Simulation summary

am-InGaZnO4, O atom (bonded to 1 In and 2 Ga; 3.25 Å from the defect) at an O vacancy holding one H (charge -1; as H on metal; the missing O was bonded to 2 In and 1 Zn; nearest metals In at 1.9 Å, Zn at 2.2 Å, In at 2.2 Å, Ga at 3.3 Å and Ga at 3.6 Å) / HSE06 on r²SCAN geometries (remark: such values missed their lab check; a learned potential made the glass; it may ionize in a larger cell; metals trap two of the electrons, and in HSE06 such forms are almost never as stable as charge +1; includes a lasting rearrangement of the glass) / ¹⁷O quadrupolar coupling constant C_Q 5.23 MHz